Computed values

Q: What does HSEsol give for monoclinic YSc₃Al₂N₆ (No. 5) (remark: doubtful: the step to a band edge, which was taken from another method's bands, may not hold here)?
A: The theoretical band gap is 1.56 eV.

Q: What does DFT-r2SCAN give for tetragonal Al₄N₂PAs (No. 121)?
A: The mean atomic volume is 15.2 Å³/atom.